With rev-vdW-DF2, we obtain for NbTe3 in Cmcm a mass per unit volume of 7.47 g/cm^3, an energy relative to competing phases of 2 meV/atom and a density of states at the Fermi energy of 0.48 per eV per atom.
Calculations on CdGaSbTe in Pmn2₁ with r2SCAN+rVV10 yield a B0 of 48 GPa.
Calculations on Lu₂WO₆ in P2/c with HSE06 hybrid DFT yield a calculated minimum direct band gap of 4.75 eV and a calculated electronic band gap Eg with SOC included of 4.66 eV.
Calculations on the (101) surface of Mn11Sn8 in Pnma with r2SCAN meta-GGA yield a surface formation energy of 0.90 J/m2.